crystal	theory	remark	intralayer hop rate per path on the terrace, 25 °C [s⁻¹]	intralayer hop rate per path on the terrace, 100 °C [s⁻¹]	intralayer hop rate per path on the terrace, 250 °C [s⁻¹]	intralayer hop rate per path on the terrace, 400 °C [s⁻¹]
In adatom at a close-packed Au(100) step	transition-state theory on PBEsol with r2SCAN+rVV10's prefactor	the same calculation in r2SCAN+rVV10 missed its lab check on barriers	33000	1.3e+06	8.6e+07	8.8e+08
a single Mg adatom at an A step (with a square microfacet) of Mg(0001)	transition-state theory on PBEsol with r2SCAN+rVV10's prefactor	the same calculation in r2SCAN+rVV10 missed its lab check on barriers; only a scale, as the barrier is under 3 kT	3e+11	3.9e+11	5.3e+11	6.3e+11
Ni adatom at a close-packed Ag(100) step	transition-state theory on PBEsol with r2SCAN+rVV10's prefactor	the same calculation in r2SCAN+rVV10 missed its lab check on barriers; the adatom is metastable, as it's lower once it enters or rearranges the surface; functionals disagree on its spin	0.00079	1.1	4500	450000
Au/Hf(0001) (single adatom, B step, triangular microfacet)	transition-state theory on RPBE with PBEsol's prefactor	the same calculation in r2SCAN+rVV10 missed its lab check on barriers	1e+09	4.3e+09	2.2e+10	5.5e+10